First-principles data

An In atom (bonded to 5 O and 1 H; to 6 O without the defect; 1.94 Å from the defect) at interstitial H (charge -1; as H on metal; nearest metals In at 1.9 Å, In at 1.9 Å, In at 3.1 Å, Zn at 3.1 Å and Zn at 3.2 Å) in amorphous InZnO_x (In/Zn = 1/2) was studied in DFT-r2SCAN (remark: such values missed their lab check, which had only other elements; a learned potential made the glass; usually not the lowest form at this charge), where its ¹¹⁵In quadrupolar coupling constant C_Q equals -294 MHz and its η (EFG) equals 0.49.

An O atom (bonded to 1 In and 3 Zn; 3.64 Å from the defect) at interstitial H (charge -1; as H on metal; nearest metals Zn at 1.6 Å, Zn at 1.9 Å, Zn at 2.8 Å, Zn at 3.0 Å and In at 3.1 Å) in amorphous In-Ga-Zn oxide (In:Ga:Zn = 2:1:3) was studied in DFT-r2SCAN (remark: such values missed their lab check; a learned potential made the glass; the structure isn't a minimum in HSE06; usually not the lowest form at this charge), where its ¹⁷O quadrupole coupling C_Q (eQV_zz/h) equals 2.33 MHz and its η (EFG) equals 0.59.

Within rev-vdW-DF2, an ordered monolayer of the alkene C8H8 (Si-H* + R-CH=CH2 → Si-CH2CH2R*, R = phenyl) on Si(111) with a full monolayer of atomic H in atop positions (2-molecule cell, 5.21 molecules/nm²) (remark: this kind of calculation missed its lab check; such changes were mostly too negative) is found to have a change in work function after coating, taken as the vacuum-level step with band bending neglected of -0.72 eV.

Within r2SCAN+rVV10, the band of the bend of OH bonded to Si (mixed with the Si-O stretch of OH bonded to Si; the lower in wavenumber of 2 such; 3 modes per cell) at the reacting site before the step O-H* + Si(nPr)Cl3 → O-SiCl3* + C3H8 on α-cristobalite SiO2(101) slab bearing 4.9 single silanols (≡Si-OH) per square nanometer of surface (1.6 nm² surface cell) (remark: not checked against measurements) is found to have an IR intensity per cell with the field normal to the surface of 230 km/mol.

single Hf atom on freestanding 1T-PtS2 monolayer with one S vacancy in the top S layer was studied in r2SCAN+rVV10 (remark: this method missed its lab check), where its transition-state energy relative to the isolated atom, for passage through the sheet equals -4.65 eV, its E_f of the penetration transition state (μ_Hf = bulk Hf) equals 2.04 eV and its energy relative to an adatom on the pristine sheet at the transition state for passing through equals 1.18 eV.

Within HSE06 ΔSCF on r2SCAN+rVV10 geometries, an F atom (in C5HF6O2; bonded to C; one of 6 alike) of reacted hexafluoroacetylacetone (enol) (split into C5HF6O2 (on Hf) and H (on O)) on hydroxylated (-111) face of monoclinic-phase HfO2 bearing 2.3 terminal and 2.3 bridging OH groups per square nanometer (θ = 0.76 nm⁻²) (remark: not checked against measurements; other products may be lower) is found to have a chemical shift ΔEb of the F 1s photoelectron line against C-bonded F (1.35 Å from its heavy-atom neighbour) in hexafluoroacetylacetone vapour of -0.90 eV.

An O atom (bonded to 2 Ga and 1 Zn; 3.61 Å from the defect) at interstitial H (charge +1; as a hydroxyl; nearest metals Ga at 2.3 Å, Zn at 2.4 Å, Zn at 2.5 Å, Ga at 2.6 Å and Zn at 3.2 Å) in non-crystalline InGaZnO4 formed by cooling at 3 kelvin per picosecond was studied in DFT-r2SCAN (remark: not checked against measurements; a learned potential made the glass; without the cell's charged background, about 0.2 eV higher per unit of positive charge; with the core hole its sign may differ), where its ΔEB(O 1s, initial state) with respect to the pristine-film O average equals 0.15 eV and its O 1s BE shift (initial state only, same atom, defective minus pristine) equals 0.11 eV.

polar orthorhombic (Pca21) HfO2 with W on 6.25% of the cation sites and compensating vacancies on 3.12% of the cation sites (stress-free, one quasi-random Hf29W2O64 cell, single domain, axis 1 the long one and 3 along the polarization as counted from fluorite) was studied in DFT-HSE06 (remark: not checked against measurements), where its stiffness coefficient C44 equals 80 GPa, its stiffness coefficient C55 equals 74 GPa and its stiffness coefficient C66 equals 117 GPa.

Within ωB97M-V/SMD//B3LYP-D4 with 12 explicit outer waters plus a DLPNO-CCSD(T) correction found without them, the aqueous equilibrium [Bi(NH3)2(H2O)6]³⁺ ⇌ [Bi(NH3)2(OH)(H2O)3]²⁺ + 2 H2O + H⁺ (remark: the same calculation in ωB97M-V/SMD missed its lab check; the method's mean absolute error on like measurements is 1.9 log units) is found to have an acid dissociation exponent at 25 °C of 0.7.

Within DFT-r2SCAN, substitutional In on the Al site at the (10-10) IDB* in hexagonal AlN (P63mc) (charge state 0) is found to have a Bader charge of In at the site nearest the fault plane of 1.56 e, a shortest interatomic distance from In at the site adjacent to the fault plane (closest site) of 2.067 Å, a Q_Bader(In), far from the fault of 1.56 e, a nearest-neighbor distance of In far from the fault of 2.089 Å and a relaxation volume far from the fault of 8.9 Å³.

An O atom (bonded to 2 In and 1 Ga; 3.85 Å from the defect) at interstitial H (charge +1; as a hydroxyl; nearest metals In at 2.4 Å, In at 2.8 Å, In at 2.8 Å, In at 2.9 Å and Ga at 3.0 Å) in amorphous indium gallium zinc oxide with an atomic ratio of In:Ga:Zn = 4:1:1 was studied in DFT-r2SCAN (remark: such values missed their lab check; a learned potential made the glass), where its ¹⁷O quadrupole coupling C_Q (eQV_zz/h) equals 5.93 MHz and its η (EFG) equals 0.21.

Within HSE06-D3(BJ)//r2SCAN+rVV10, the reaction Ni* + CH3COOH(g) → Ni(CH3COO)* + H* (on O) at a top Ni atom (originally bonded to 5 O) on clean NiO(100) surface (1.38 nm² supercell) (remark: not checked against measurements) is found to have a reaction energy of the ligand's uptake of -1.32 eV.